Rh$_{5}$PtAl$_{6}$ (Cmmm, #65), neutral missing Al atom (V$_\text{Al}$) (next to 6 Al, 2 Pt and 6 Rh), 36-atom cell, from the pure elements; vdW-DF (remark: doubtful: it includes the strain energy of another functional's geometry); defect formation energy: 1.40 eV
HfVSe$_{4}$ (P2$_{1}$/m, #11), two-dimensional crystal, 2 layers; rVV10; magnetic moment: 0.19 μB per atom
Au$_{5}$Ag$_{2}$Cu(100) surface (I4/mmm, #139), 4.0 Å film; DFT-PBEsol; work function φ: 5.11 eV
GaAl3PAs3 (P3m1), Sb substituting for P, 1 in 4; DFT (LDA) (remark: doubtful: it includes the strain energy of another functional's geometry); ΔE$_{sub}$: 1.12 eV